Calculated properties

Task: estimate the r2SCAN+rVV10 result for TcOCl2 [Immm].
Answer: net spin moment 0.00 μB per atom

Task: estimate the DFT-r2SCAN result for Mn5Fe5Ga2 [C2/m].
Answer: ΔHf -0.01 eV per atom

Task: estimate the DFT-r2SCAN result for Ni5GeAs2 [Immm].
Answer: imaginary part of the interband dielectric function at 3 eV 10 and imaginary part of the interband dielectric function at 5 eV 11

Task: estimate the DFT-r2SCAN result for Ni3VTe4 [P-43m].
Answer: electronic density of states at the Fermi level N(EF) 0.50 per eV per atom

Task: estimate the DFT-r2SCAN result for NiTeS [Pmn21].
Answer: electron effective mass along [100] 0.56 m₀, conduction-band effective mass along b 0.87 m₀ and electron effective mass along [001] 1.8 m₀

Q: What does DFT-r2SCAN give for SrNi2Rh [R-3m]?
A: The small-sphere absorption in water over the 400–700 nm range is 14 μm²/μm³ and the small-sphere absorption in water over the 700–1350 nm range is 2.9 μm²/μm³.

Task: estimate the DFT-r2SCAN result for Mn2Pt3Ga [C2/m].
Answer: DOS(EF) (with SOC) 0.25 per eV per atom

Task: estimate the r2SCAN+rVV10 result for C19H12ClN3O [P-1].
Answer: hole effective mass at 2° from the a axis 1.2 m₀, hole effective mass along b* 4.7 m₀ and hole effective mass at 9° from the c* axis 12 m₀